Computed values

| Formula | Case | Method | Remark | Result |
|---|---|---|---|---|
| the aqueous oxidation of the Si-Si bond of SiH(OSiH3)2-SiH3 (a cluster model of silicon's native oxide) by H2O2 with NH3 | 3 further explicit waters, etchant at 1 mol/L, its parts already together, multistep oxidation | PBE0-D3(BJ)/SMD//B3LYP-D4 | this method missed its lab check; no saddle was found, so a constrained structure stands in for it | G_rel of the 1st TS (forming Si–O bond, 25 °C, zero at separated reactants) 56.7 kJ/mol |
| cleavage of the Si–N bond of the silicon nitride cluster model SiF3-NHSiH3 by H3PO4 in aqueous solution | 4 extra explicit H2O, [etchant] = 1 M, associative pathway | r²SCAN-D4/SMD//B3LYP-D4 | this method missed its lab check | G_rel of the 1st TS (forming Si–O bond, 25 °C, zero at separated reactants) 17.8 kJ/mol; ΔG(INT1, adduct) at 25 °C relative to separated reactants -6.1 kJ/mol; Gibbs free energy of the second transition state (H transfer) relative to the separated reactants at 25 °C 7.4 kJ/mol; Gibbs free energy of the second intermediate (adduct) relative to the separated reactants at 25 °C -10.7 kJ/mol; Gibbs energy ΔG of transition state 3 (silicon–oxygen bond formation) at 25 °C with respect to the reactants at infinite separation 7.6 kJ/mol; Gibbs free energy of the third intermediate (adduct) relative to the separated reactants at 25 °C -39.9 kJ/mol |
| splitting of the silicon model compound SiF3-Si(OH)3 at the Si-Si bond by the F⁻ anion in water | 3 extra explicit H2O, [etchant] = 1 M, associative pathway | ωB97M-V/C-PCM//B3LYP-D4 | this method missed its lab check | G_rel of the 1st TS (forming Si–F bond, 25 °C, zero at separated reactants) 0.4 kJ/mol; ΔG(INT1, adduct) at 25 °C relative to separated reactants -42.4 kJ/mol; ΔG(TS2, Si–O formation + H transfer) vs. separated reactants at 25 °C 24.6 kJ/mol; Gibbs free energy of the second intermediate (adduct) relative to the separated reactants at 25 °C 21.9 kJ/mol; ΔG_TS3 relative to the separated reactants, Si-Si cleavage, 25 °C 48.0 kJ/mol; Gibbs free energy of intermediate 3 (bond cleaved, new group on the central atom) relative to the separated reactants at 25 °C 19.4 kJ/mol |
| neutral Si–N bond hydrolysis in Si(OH)3–N(CH3)SiH3 (SiCN cluster model) in water | 3 additional explicit water molecules, pure water, associative mechanism | LC-ωPBE-D3(BJ)/SMD//B3LYP-D4 | this method missed its lab check; in ωB97M-V/SMD it lies below a neighboring minimum, so is no barrier from that side | G_rel of the 1st TS (forming Si–O bond, 25 °C, zero at separated reactants) 74.7 kJ/mol |
| oxidation of the Ge–Sn bond in the GeSn cluster model GeF3-SnH3 by H2O2 in aqueous solution | 3 extra explicit H2O, [etchant] = 1 M, multistep oxidation pathway | PBE0-D3(BJ)/SMD//B3LYP-D4 | this method missed its lab check; no saddle was found, so a constrained structure stands in for it | G_rel of the 1st TS (forming Ge–O bond, 25 °C, zero at separated reactants) 33.7 kJ/mol |
| Si(OH)3-Si(SiH3)2GeH3 + H2O2 reaction in water (Si-Si bond oxidation, SiGe cluster model) | 3 extra explicit H2O, [etchant] = 1 M, multistep oxidation pathway | PBE0-D3(BJ)/SMD//B3LYP-D4 | this method missed its lab check; in ωB97M-V/SMD it lies below a neighboring minimum, so is no barrier from that side | Gibbs free energy of the first transition state (Si-O bond formation and H transfer) relative to the separated reactants at 25 °C 68.4 kJ/mol |
| aqueous Si-O scission with F⁻ as the etching species (SiF3-OSiH3 cluster for SiO2) | 4 extra explicit H2O, [etchant] = 1 M, associative pathway | PBE0-D3(BJ)/SMD//B3LYP-D4 | this method missed its lab check; no saddle was found, so a constrained structure stands in for it | G_rel of the 1st TS (forming Si–F bond, 25 °C, zero at separated reactants) 27.9 kJ/mol |
| aqueous cleavage of the Ge-Ge bond of GeH2-Ge on an edge of a ten-atom cage cut from germanium and capped with H, as on a (100) face (a cluster model of germanium) by HF2⁻ | microsolvated by 3 additional H2O, c(etchant) = 1 mol/L, direct path without an adduct | ωB97M-V/SMD//B3LYP-D4 | this method missed its lab check; no saddle was found, so a constrained structure stands in for it | Gibbs free energy of TS1 relative to the separated reactants (Ge-F formation, Ge-Ge cleavage, 2 H transfers) at 25 °C 139.0 kJ/mol |
| aqueous cleavage of the Ga-N bond of Ga(OH)2(H2O)-NHGa(OH)2(H2O) (a cluster model of GaN) by NH2OH (by its O) | pathway with the entering group first bound to the metal, at 1 M etchant with 3 more explicit waters | r²SCAN-D4/SMD//B3LYP-D4 | this method missed its lab check; includes the metal's uptake of water; the metal may hold too few waters; forms with a further bridge, which can be much lower, were left out | G_rel of the 1st TS (forming Ga–O bond, 25 °C, zero at separated reactants) 6.8 kJ/mol |
| oxidation of the Ga–As bond in the GaAs cluster model Ga(OH)2(H2O)-AsH2 by Cl2 in aqueous solution | 3 extra explicit H2O, [etchant] = 1 M, multistep oxidation pathway | ωB97M-V/SMD//B3LYP-D4 | this method missed its lab check; no saddle was found, so a constrained structure stands in for it; in ωB97M-V/SMD it lies below a neighboring minimum, so is no barrier from that side; includes the metal's uptake of water; the metal may hold too few waters | ΔG(TS1) relative to the separated reactants, As-Cl bond forming and Cl-Cl bond breaking, 25 °C 7.1 kJ/mol |
| neutral In–Sb bond hydrolysis in In(OH)2(H2O)–SbH2 (InSb cluster model) in water | pure-water hydrolysis, 3 explicit water molecules added | ωB97M-V/C-PCM//B3LYP-D4 | this method missed its lab check; includes the metal's uptake of water; the metal may hold too few waters | Gibbs energy of the first transition state relative to the separated reactants (2 In-O bonds form and In-Sb breaks, 25 °C) 94.7 kJ/mol; ΔG(INT) relative to reactants at infinite separation, bond broken, no new group other than water on the metal, 25 °C 85.6 kJ/mol; Gibbs free energy of the second transition state (H transfer) relative to the separated reactants at 25 °C 105.3 kJ/mol; G(product complex) − G(separated reactants) at 25 °C 52.9 kJ/mol |
| aqueous cleavage of the Sn-O bond of Sn(OH)3-OGa(OH)2(H2O) (a cluster model of an oxide of In, Ga, Zn or Sn, such as IGZO or ITO) by H2O2 (keeping its O-O bond) | pathway with the entering group first bound to the metal, at 1 M etchant with 3 more explicit waters | PBE0-D3(BJ)/SMD//B3LYP-D4 | this method missed its lab check; includes the metal's uptake of water; the metal may hold too few waters; forms with a further bridge, which can be much lower, were left out | G_rel of the 1st TS (forming Sn–O bond, 25 °C, zero at separated reactants) -27.7 kJ/mol; relative Gibbs energy of intermediate 1 (bond intact, new group other than H2O on the metal center, 25 °C, separated reactants = 0) -53.7 kJ/mol; Gibbs free energy of the second transition state (H transfer) relative to the separated reactants at 25 °C -43.6 kJ/mol |
| the aqueous cleavage of the Si-Si bond of SiF3-Si(SiH3)2GeH3 (a cluster model of SiGe) by HF2⁻ | 3 further explicit waters, etchant at 1 mol/L, associative path | LC-ωPBE-D3(BJ)/SMD//B3LYP-D4 | this method missed its lab check; no saddle was found, so a constrained structure stands in for it | G_rel of the 1st TS (forming Si–F bond, 25 °C, zero at separated reactants) 29.6 kJ/mol |
| wet-etch step in which HF in water breaks the In-P bond of the InP cluster model InCl2(H2O)-PH2 | pathway with the entering group first bound to the metal, at 1 M etchant with 3 more explicit waters | r²SCAN-D4/SMD//B3LYP-D4 | this method missed its lab check; includes the metal's uptake of water; the metal may hold too few waters | free energy of activation for step 1 (hydrogen transfer) relative to the separate reactants at 25 °C 47.0 kJ/mol; Gibbs energy of the first intermediate relative to the separated reactants, with the bond whole and no new group other than water on the metal, 25 °C 0.3 kJ/mol |
| the aqueous oxidation of the Si-Si bond of SiH(OH)-Si on an edge of a ten-atom cage cut from silicon and capped with H, as on a (100) face (a cluster model of silicon) by H2O2 with HCl | 3 further explicit waters, etchant at 1 mol/L, its parts already together, multistep oxidation | LC-ωPBE-D3(BJ)/SMD//B3LYP-D4 | this method missed its lab check; in ωB97M-V/SMD it lies below a neighboring minimum, so is no barrier from that side | Gibbs free energy of the first transition state (Si-O bond formation and H transfer) relative to the separated reactants at 25 °C 40.4 kJ/mol |
| aqueous HF–H3O⁺ etching of the Si-O bond of SiF2-O in the ring cluster SiF2O(SiH2O) (model of strained SiO2) | explicit solvation by 3 extra waters, 1 molar etchant in preassociated form, associative channel | ωB97M-V/C-PCM//B3LYP-D4 | this method missed its lab check; in ωB97M-V/SMD it lies below a neighboring minimum, so is no barrier from that side | Gibbs free energy of the first transition state (Si-F bond formation and H transfer) relative to the separated reactants at 25 °C 38.8 kJ/mol; Gibbs free energy of TS2 (Si–O bond cleavage with H transfer) relative to the separated reactants at 25 °C -30.0 kJ/mol |
| the aqueous cleavage of the Si-Si bond of Si(OH)F-Si on an edge of a ten-atom cage cut from silicon and capped with H, as on a (100) face (a cluster model of silicon) by water (helped by H3PO4) | 3 further explicit waters, etchant at 1 mol/L, associative path | ωB97M-V/C-PCM//B3LYP-D4 | this method missed its lab check; in ωB97M-V/SMD it lies below a neighboring minimum, so is no barrier from that side | Gibbs free energy of the first transition state (Si-O bond formation and H transfer) relative to the separated reactants at 25 °C 88.8 kJ/mol |
| aq. HO2⁻ oxidation of Si(SiH3)F2-SiH3 (Si-Si bond, Si cluster model) | 6 extra explicit H2O, [etchant] = 1 M, multistep oxidation pathway | r²SCAN-D4/SMD//B3LYP-D4 | this method missed its lab check; no saddle was found, so a constrained structure stands in for it | G_rel of the 1st TS (forming Si–O bond, 25 °C, zero at separated reactants) 21.5 kJ/mol |
| oxidation of the Ge–Ge bond in the Ge model cluster Ge(GeH3)(OH)2-GeH3 by aqueous H2SO5 | 3 additional explicit water molecules, 1 M preassociated etchant, stepwise oxidation | PBE0-D3(BJ)/SMD//B3LYP-D4 | this method missed its lab check; no saddle was found, so a constrained structure stands in for it | Gibbs free energy of the first transition state (Ge-O bond formation and H transfer) relative to the separated reactants at 25 °C 55.0 kJ/mol |
| aqueous Ta-O scission with F⁻ as the etching species (TaO(OH)2-OTaO(OH)2 cluster for Ta2O5) | 1 further explicit water, 1 mol/L etchant, metal-first pathway (the new group binds the metal first) | ωB97M-V/SMD//B3LYP-D4 | this method missed its lab check; in ωB97M-V/SMD it lies below a neighboring minimum, so is no barrier from that side; includes the metal's uptake of water; the metal may hold too few waters; with so few waters the separated reactants lie too high, so the etchant seems too reactive; forms with a further bridge, which can be much lower, were left out | G_rel of the 1st TS (forming Ta–F bond, 25 °C, zero at separated reactants) -43.1 kJ/mol |
| H3PO4-induced Ge–O bond scission in GeF3-OSi(OH)3 (a cluster representing germanium silicate) in water | 3 extra explicit H2O, [etchant] = 1 M, associative pathway | PBE0-D3(BJ)/SMD//B3LYP-D4 | this method missed its lab check; no saddle was found, so a constrained structure stands in for it | G_rel of the 1st TS (forming Ge–O bond, 25 °C, zero at separated reactants) 7.7 kJ/mol |
| aqueous Ge–Ge hydrolysis of the germanium model cluster GeH2(GeH3)–GeH3 | in neat water with 6 additional explicit waters, direct route without adduct formation | LC-ωPBE-D3(BJ)/SMD//B3LYP-D4 | this method missed its lab check; no saddle was found, so a constrained structure stands in for it | ΔG‡ of the first step (concerted Ge–O formation and Ge–Ge cleavage) measured from the separated reactants at 25 °C 173.4 kJ/mol |
| aqueous-phase reaction of NH2O⁻ with GeH(GeH3)2-GeH3 (Ge cluster model) that breaks the Ge-Ge bond | microsolvated by 3 additional H2O, c(etchant) = 1 mol/L, direct path without an adduct | ωB97M-V/SMD//B3LYP-D4 | this method missed its lab check; no saddle was found, so a constrained structure stands in for it; in ωB97M-V/SMD it lies below a neighboring minimum, so is no barrier from that side | ΔG‡ of the first step (concerted Ge–O formation and Ge–Ge cleavage) measured from the separated reactants at 25 °C 76.1 kJ/mol |
| cleavage of the Sn–O bond in the tin-oxo resist model cluster Sn(CH3)2(OH)-OSn(OH)2CH3 by aqueous HCl | extra explicit H2O: 3, etchant: 1 mol/L, preassociated, pathway: metal binds incoming ligand first | PBE0-D3(BJ)/SMD//B3LYP-D4 | this method missed its lab check; the vibrations don't confirm a saddle; includes the metal's uptake of water; the metal may hold too few waters; forms with a further bridge, which can be much lower, were left out | G_rel of the 1st TS (forming Sn–Cl bond, 25 °C, zero at separated reactants) -22.1 kJ/mol |